Calculated properties

SiO₂(101) (α-cristobalite, 4.9 single silanols/nm²), gain peak (mostly the antisymmetric C-H stretch of CH3 bonded to N; the higher in wavenumber of 2 such) in the infrared difference spectrum (after less before, reacting groups only, field normal to the surface, 20 cm-1 line width) of the step O-H* + HfCp(NMe2)3 → O-Hf(C5H5)(NMe2)2* + HNMe2, 1.6 nm² cell / r2SCAN+rVV10 (remark: not checked against measurements; the product may have lower forms) / ΔI_IR gained per cell (equal-height single line) 4.7 km/mol
glassy InGaZnO₄, O atom (bonded to 2 In, 1 Ga and 1 Zn; 3.16 Å from the defect) (the higher in shift of 2 such) at an O vacancy holding one H (charge -1; as H on metal; the missing O was bonded to 1 Ga and 3 Zn; nearest metals Zn at 1.8 Å, Zn at 1.9 Å, Zn at 2.0 Å, Ga at 3.0 Å and In at 3.3 Å) / r2SCAN (remark: not checked against measurements; a learned potential made the glass; it may ionize in a larger cell; metals trap two of the electrons, and in HSE06 such forms are almost never as stable as charge +1; without the cell's charged background, about 0.2 eV higher per unit of positive charge; with the core hole its sign may differ) / O 1s XPS binding energy shift (initial-state approximation) referenced to the mean of all O sites in the defect-free film 0.03 eV / initial-state chemical shift of the O 1s XPS binding energy from the same atom's defect-free value -0.09 eV
polar orthorhombic (Pca21) Hf0.5Zr0.5O2 with Ti on 6.25% of the cation sites, (001) film at 0% biaxial strain, one quasi-random Hf15Zr15Ti2O64 cell, lowest unconstrained path found for polarization reversal in 32 formula units / r2SCAN (remark: not checked against measurements) / activation barrier for ferroelectric switching 35.2 meV per formula unit
isolated Li⁰–Ru⁰ atom pair, lowest electronic state found, positive if the Ru end is positive / scalar-relativistic r2SCAN / μ(R = 0.35 Å) 1.23 D / μ(R = 0.4 Å) 1.29 D / μ(R = 0.45 Å) 2.15 D / μ(R = 0.5 Å) 2.37 D / μ(R = 0.6 Å) 2.70 D / μ(R = 0.7 Å) 2.80 D
the gas-phase ion-pair formation e⁻ + HfF4(NMe3) → HfF4⁻ + NMe3⁺ + e⁻ / B2GP-PLYP-D3(BJ)//ωB97X-D3(BJ) (remark: not checked against measurements) / thermochemical onset at 0 K 8.62 eV
near-interface Ga dangling bond backed by three As, HfO₂ on GaAs(110), 1.0 Å into the GaAs from interface 2, the lower (110) face of GaAs against HfO2, total charge +1, reaction: Ga-H + H on an anion → bare Ga + H2 / r2SCAN (remark: one path at one site in one model; the reactants have a lower arrangement; not checked against measurements) / initial-state energy relative to an isolated neutral dangling bond, gas-phase H₂ and a hole at the valence-band maximum of GaAs -0.20 eV
(0001)-oriented GaN whose top Ga sites are 75% OH-covered and otherwise H₂O-covered, etch step *Ga + *OH + HF(g) + H2O(g) → *Ga-F + H2O(g) + H2O(g) (HF turning OH into H2O, with H2O as the proton's relay), 1.05 nm² cell / r2SCAN+rVV10 (remark: not checked against measurements; a barrierless path may exist; a lower path may exist; the polar slab has an unscreened field; the surface is metastable, as it has a lower form) / relative energy of the transition state, with the separated reactants as zero -0.95 eV / reverse activation barrier relative to an intermediate 0.49 eV
GaMe3 adsorbed on Ru(0001), with a quarter layer of O in hcp hollows (2×2), coverage 0.99 per nm², intact / rev-vdW-DF2 (remark: at best metastable, as a reacted form is lower in r2SCAN+rVV10) / shortest H-Ru bond length between adsorbate and surface 2.00 Å